DFT results

- non-polar orthorhombic (Pbcn) HfO2 with W on 12.5% of the cation sites and charge-compensating vacancies on 6.25% of the cation sites, relaxed lattice parameters and positions (zero stress), one Hf26W4O64 SQS, no configurational averaging: r2SCAN+rVV10 (remark: not checked against measurements) shortest edge length of the pseudo-cubic unit cell 4.863 Å, intermediate axis length of the pseudocubic unit cell 5.191 Å, max(apc, bpc, cpc) 5.709 Å
- monoclinic (P21/c) Hf0.5Zr0.5O2 with Sc on 18.8% of the cation sites and compensating vacancies on 4.69% of the O sites, stress-free, one quasi-random Hf13Zr13Sc6O61 cell: DFT-HSE06 (remark: not checked against measurements) shortest edge length of the pseudo-cubic unit cell 5.148 Å, intermediate axis length of the pseudocubic unit cell 5.149 Å, max(apc, bpc, cpc) 5.293 Å
- tetragonal (P42/nmc) HfO2 with Ti on 6.25% of the cation sites, clamped to the polar phase's (111) plane at +2% biaxial strain, in its own lowest orientation, one quasi-random Hf30Ti2O64 cell: DFT-PBEsol (remark: not checked against measurements; the tetragonal cell is distorted, and is tetragonal only on average) shortest edge length of the pseudo-cubic unit cell 5.058 Å, intermediate axis length of the pseudocubic unit cell 5.067 Å, max(apc, bpc, cpc) 5.188 Å
- Y-Ta co-doped m-HfO2 (P21/c), 6.25 cat% Y and 6.25 cat% Ta, film constrained in plane to the (001) net of the polar phase, biaxially strained by -2%, own lowest-energy orientation, alloy modeled by one Hf28Y2Ta2O64 SQS: DFT-r2SCAN (remark: not checked against measurements) shortest edge length of the pseudo-cubic unit cell 4.941 Å, intermediate axis length of the pseudocubic unit cell 5.150 Å, max(apc, bpc, cpc) 5.373 Å